We ran r2SCAN on ordered TiVSi$_{1.5}$Sn$_{0.5}$ (Pm, #6) (remark: doubtful: it includes the strain energy of another functional's geometry) and found that its energy of formation is -0.36 eV/atom.

When In$_{2}$GaAsSb$_{2}$ (P3m1, #156) (+2% uniaxial strain parallel to [1-100]) is calculated with PBEsol, the volume is 30.8 Å³/atom.

When SrBeTiPb$_{2}$ (P4/nmm, #129) (ε$_{biax}$ = -1.5% in the (001) plane) is calculated with PBE (remark: doubtful), the density of states within about 0.2 eV of the Fermi level is 1.060 states/eV per atom, the largest spin moment on one atom is 0.001 μB, the energy relative to the unstrained cell is 15.64 meV/atom, the mean in-plane stress, positive in tension is -0.575 GPa and the spin polarisation near the Fermi level is -20.46 %.

We ran r2SCAN on rock-salt LaSe (Fm-3m, #225) and found that its density of states within about 0.2 eV of the Fermi level is 0.600 states/eV per atom, its mean Fermi velocity is 6.908 10⁵ m/s, its shear modulus (Hill average) is 34.18 GPa, its Young's modulus (Hill average) is 88.93 GPa, its elastic constant C11 is 179.5 GPa and its elastic constant C12 is 21.99 GPa.

When ordered Ga$_{0.8}$Al$_{0.2}$P$_{0.8}$As$_{0.2}$ (R3m, #160) is calculated with PET-MAD-S 1.6 (machine-learned potential), the volume is 20.8 Å³/atom.

We ran PBE on Cr$_{6}$Mn$_{16}$Ge$_{6}$Si (Fm-3m, #225) and found that its largest spin moment on one atom is 3.170 μB.

We ran r2SCAN on BaPbZrHfO$_{6}$ (I-4, #82) (remark: doubtful: it includes the strain energy of another functional's geometry) and found that its energy of formation is -3.23 eV/atom.

When Ta$_{2}$NbN$_{3}$ (P-6, #174) (ε$_{biax}$ = -0.5% in the (10-10) plane) is calculated with PBEsol, the lattice constant c is 2.881 Å, the density is 12.30 g/cm³, the mean distance to the nearest neighbour is 2.070 Å, the shortest distance from N to its first shell of neighbours is 2.028 Å, the longest distance from N to its first shell of neighbours is 2.161 Å and the strain normal to the (10-10) plane is 0.373 %.

When MnPtNi6 (P4/mmm) is calculated with MACE-MPA-0 (machine-learned potential), the volume is 11.8 Å³/atom.

When Ni$_{2}$Ag$_{3}$Cu$_{2}$Ga (Pmmm, #47) (ε$_{biax}$ = -1% in the (001) plane) is calculated with PBE, the volume is 14.1 Å³/atom.

We ran MACE-MPA-0+D3(BJ) (machine-learned potential) on Hf2SiGeO8 (I-4) and found that its lowest optical phonon at the zone centre (negative if imaginary) is 134.7 cm⁻¹.

When SrCdRuO$_{4}$ (I4mm, #107) is calculated with PBEsol, the density of states within about 0.2 eV of the Fermi level is 0.454 states/eV per atom, the spin polarisation near the Fermi level is 8.32 % and the largest spin moment on one atom is 0.087 μB.